First-principles data

Compound	Case	Functional	Remark	Core-level Mo 3d5/2 binding energy (from the Fermi level, calibrated to one measured line) [eV]	Core-level Mo 3d5/2 binding-energy shift (relative to the substrate's own line) [eV]
clean Mo(110)	surface Mo atom (bonded to 10 Mo, and to C and Al of the adsorbate; 0.2 Å above the adsorbate-free surface's top heavy atom) beside the adsorbed product of the step AlHMe2 → AlMe2* + H*, at a coverage of 0.89/nm²	RPBE ΔSCF on r2SCAN+rVV10 geometries	its lab check passed, but had no case like this; the product may have lower forms	227.88	-0.01